{"formula": "α-cristobalite SiO2(101) with 4.9 single silanols per nm²", "case": "band of the skeletal bend at N bonded to two C and Mo (mixed with the Mo-N stretch of N bonded to two C and Mo; one mode per cell) at the reacting site after the step O-H* + Mo(NtBu)2(NMe2)2 → O-Mo(NtBu)2(NMe2)* + HNMe2, 1.6 nm² cell", "xc": "rev-vdW-DF2", "remark": "such values missed their lab check in r2SCAN+rVV10; the product may have lower forms", "harmonic vibrational frequency [cm⁻¹]": 326}